With AM05, we obtain for a niobium atom occupying a lead lattice site in pyrite-type O2Pb (1 of 16 replaced) a calculated gap between filled and empty levels of 0.000 eV.

With HSE06 hybrid DFT, we obtain for a neutral Pd vacancy (next to 1 Au, 8 Pd and 3 Sn) in Pd8AuSn2 (Immm) (33-atom cell) a density of states within about 0.4 eV of the Fermi level of 0.286 states/eV per atom.

Calculations on the tetragonal LaPdRuSi2 (1 0 0) surface (I-4m2, tetragonal) (8.2 Å thick film) with r²SCAN+SOC (remark: doubtful: it includes the strain energy of another functional's geometry) yield a surface energy of 1.57 J/m².

With GGA-PBEsol, we obtain for a niobium atom occupying a tantalum lattice site in triclinic Mo3TaW5 (P-1, triclinic) (1 of 4 replaced) a density of states within about 0.4 eV of the Fermi level of 0.458 states/eV per atom.